According to DFT (r2SCAN), HfNTa (Pm) has a density of 14.62 g/cm³, a mean distance to the nearest neighbour of 2.182 Å, a lattice constant a of 5.558 Å, a lattice constant b of 3.074 Å, a lattice constant c of 9.930 Å and a β of the conventional cell of 90.20 °.
According to GFN1-xTB (tight binding), MgO4Ti2 spinel (Fd-3m) ((001) biaxial strain, ε∥ = -2.4%, ε⊥ = 0) has a density of states within about 0.4 eV of the Fermi level of 0.886 states/eV per atom, an energy relative to the unstrained cell of 8.428 meV/atom and a mean in-plane stress, positive in tension of -7.107 GPa.
According to PET-MAD-S 1.6 (machine-learned potential), TiWAl6 (C2/m) has a shear modulus (Hill average) of 96.77 GPa, a Young's modulus (Hill average) of 231.7 GPa, a Poisson's ratio (Hill average) of 0.197, a longitudinal speed of sound in a polycrystal of 6.896 km/s, a transverse speed of sound in a polycrystal of 4.235 km/s and an elastic Debye temperature of 562.5 K.
According to DFT-PBE, Ba2O9SrTi3 (Cmmm) (P = 10 GPa) has a mean electron effective mass of 0.55 electron masses.
According to MS2, a sheet of CaH2O2 has an ionization potential of 5.13 eV.
At the DFT (r2SCAN) level, Ga2TeS (R-3m) shows a volume of 21.5 Å³ per atom.
At the DFT-PBE level, AgLiMn2O4 (P2/m) (FM state) shows a net magnetic moment of 0.99 μB per atom.
At the DFT-PBE level, CdIn2O6Zn2 (R3m) shows a hole mass (harmonic mean over directions) of 0.530 m_e.